Calculated properties

1. amorphous InGaZnO₄ generated with a cooling rate of 3 K/ps, metal with a share of the trapped electrons at an O vacancy holding one H (charge -1; with two electrons trapped on metals): HSE06 ΔSCF on r²SCAN geometries (remark: not checked against measurements; a learned potential made the glass; without the cell's charged background, about 0.2 eV higher per unit of positive charge; most sites may ionize in a larger cell; some sites include a lasting rearrangement of the glass; most sites are probably less stable than at charge +1) mean shift in Ga 2p core-electron binding energy (ΔCEBE) across 14 sites where the atom is gallium, measured from that element's average in the defect-free film -0.64 eV, minimum Ga 2p core-level binding-energy shift over 14 Ga sites (relative to the Ga mean in the defect-free film) -1.01 eV, highest gallium 2p binding-energy shift among the 14 sites occupied by gallium, with that element's mean in the defect-free film taken as zero -0.34 eV